Crystal & Case & Method & Remark & Bond length averaged over the stretching bonds [Å] & k_∥ (Cartesian, interatomic, along the bond) [eV/Å²] & H···O hydrogen-bond length [Å] \\
\hline
alpha-cristobalite SiO2 (101) surface carrying 4.9 × 10¹⁴ single silanols/cm² & band of the O-H stretch of weakly hydrogen-bonded OH bonded to Si (one mode per cell) at the reacting site after the step O-HfCl3* + glycol → O-HfCl2(OCH2CH2OH)* + HCl (earlier: HfCl4 binds at O-H and loses Cl as HCl), simulation cell of 1.6 nm² & r2SCAN+rVV10 & the product may have lower forms & 0.966 & 48.2 & 2.48 \\